Simulation summary

compound & system & method & remark & result \\
\hline
interstitial H in amorphous In-Ga-Zn oxide (In:Ga:Zn = 10:1:1) & 177-atom sample no. 1, Fermi level at the conduction band minimum, against ½H2 & r2SCAN & a learned potential made the glass; not checked against measurements & formation energy at the most stable site (charge +1) -1.93 eV; formation energy at the most stable site (charge -1, counting only the hydride at -1) 1.02 eV \\
missing oxygen atom in amorphous In-Ga oxide with an In-to-Ga atomic ratio of 1:1 & 180-atom supercell, sample 2, E$_F$ at the CBM, referenced to ½O$_2$ & r2SCAN & a learned potential made the glass; not checked against measurements & formation energy at the most stable site (charge 0) 2.75 eV \\
an O vacancy in amorphous In-Zn oxide (In:Zn = 2:1) & 168-atom sample no. 5, Fermi level at the conduction band minimum, against ½O2 & HSE06 (relaxed in HSE06) & a learned potential made the glass; not checked against measurements; corrected for the glass's own relaxation & formation energy at the most stable site (charge +2) 1.28 eV \\
hydrogen interstitial (H_i) in amorphous In-Ga oxide with In:Ga = 1:5 & 180-atom supercell, sample 5, E$_F$ at the CBM, referenced to ½H$_2$ & HSE06 & a learned potential made the glass; not checked against measurements & formation energy at the most stable site (charge +1) -0.53 eV; formation energy at the most stable site (charge -1, counting only the hydride at -1) 0.37 eV \\
low-density amorphous InGaZnO$_4$ (mass density 5.53 g/cm³) containing an H_i defect & 168-atom supercell, sample 2, E$_F$ at the CBM, referenced to ½H$_2$ & HSE06 & a learned potential made the glass; not checked against measurements; includes a lasting rearrangement of the glass & formation energy at the most stable site (charge -1, as a hydroxyl beside two trapped electrons) 0.15 eV \\
missing oxygen atom in amorphous Ga-Zn oxide with an Ga-to-Zn atomic ratio of 1:1 & 162-atom supercell, sample 2, E$_F$ at the CBM, referenced to ½O$_2$ & HSE06 (relaxed in HSE06) & a learned potential made the glass; not checked against measurements & formation energy at the most stable site (charge +2) 2.71 eV; formation energy at the most stable site (charge 0) 3.00 eV \\
interstitial H in amorphous In-Ga oxide (In:Ga = 2:1) & 180-atom sample no. 1, Fermi level at the conduction band minimum, against ½H2 & HSE06 & a learned potential made the glass; not checked against measurements & formation energy at the most stable site (charge +1) -1.33 eV; formation energy at the most stable site (charge -1, counting only the hydride at -1) 1.12 eV; formation energy at the most stable site (charge -1, as a hydroxyl beside two trapped electrons) 0.23 eV \\
interstitial H in amorphous In-Ga-Zn oxide (In:Ga:Zn = 2:1:2) & 161-atom sample no. 2, Fermi level at the conduction band minimum, against ½H2 & DD-PBE0 & a learned potential made the glass; not checked against measurements & formation energy at the most stable site (charge +1) -1.03 eV; formation energy at the most stable site (charge -1, counting only the hydride at -1) 0.33 eV \\
missing oxygen atom in amorphous In-Zn oxide with an In-to-Zn atomic ratio of 1:5 & 150-atom supercell, sample 6, E$_F$ at the CBM, referenced to ½O$_2$ & DD-PBE0 & a learned potential made the glass; not checked against measurements; corrected for the glass's own relaxation & formation energy at the most stable site (charge +2) 2.57 eV; formation energy at the most stable site (charge 0) 2.45 eV \\
hydrogen interstitial (H_i) in amorphous In-Zn oxide with In:Zn = 1:3 & 153-atom supercell, sample 3, E$_F$ at the CBM, referenced to ½H$_2$ & r2SCAN & a learned potential made the glass; not checked against measurements; the trap may ionise in a larger cell & formation energy at the most stable site (charge -1, as a hydroxyl beside two trapped electrons) 0.89 eV \\
missing oxygen atom in amorphous In-Ga oxide with an In-to-Ga atomic ratio of 1:2 & 180-atom supercell, sample 4, E$_F$ at the CBM, referenced to ½O$_2$ & HISS & a learned potential made the glass; not checked against measurements & formation energy at the most stable site (charge 0) 3.00 eV \\
H_i in a-In-Ga-Zn-O (In:Ga:Zn = 5:1:6) & 162-atom supercell, sample 2, E$_F$ at the CBM, referenced to ½H$_2$ & HSE06 & a learned potential made the glass; not checked against measurements; includes a lasting rearrangement of the glass & formation energy at the most stable site (charge -1, as a hydroxyl beside two trapped electrons) 0.13 eV \\